First-principles data

N2H4* → NH2NH* + H* on Mo(110) precovered with 3.6 Br/nm², 1.12 nm² cell; optB88-vdW//rev-vdW-DF2 (remark: the same calculation in rev-vdW-DF2 missed its lab check on clean surfaces' barriers; any barrier to entering the layer is left out); apparent activation barrier, referenced to the gas-phase reactant: -1.08 eV